Computed values

At the r2SCAN+rVV10 level, BSeS in P-1 shows a rate of change of the band gap with pressure of -117 meV/GPa, a calculated band gap volume deformation potential of 1.35 eV, a calculated logarithmic volume derivative of the minimum direct bandgap of 2.14 eV and a hydrostatic bulk modulus of 11.5 GPa.
At the r2SCAN+U level, Cr3O8 in Pnnm shows an E_form of -1.65 eV per atom.
According to r²SCAN, Zn2Cu2La3Si4 in Immm has a La 5d orbital occupancy per atom of 2.4, an occupied La 5d band center relative to the Fermi level of -2.33 eV, a La 4f orbital occupancy per atom of 0.2, an occupied La 4f band center relative to the Fermi level of -1.91 eV, a Cu 3d orbital occupancy per atom of 9.7 and an occupied Cu 3d band center relative to the Fermi level of -3.44 eV.
According to r²SCAN, TiZr2C2 in C2/m has a Zr 4d orbital occupancy per atom of 2.9, a Ti 3d orbital occupancy per atom of 2.7, an occupied Ti 3d band center relative to the Fermi level of -1.90 eV, a C 2p orbital occupancy per atom of 3.3 and an occupied C 2p band center relative to the Fermi level of -2.99 eV.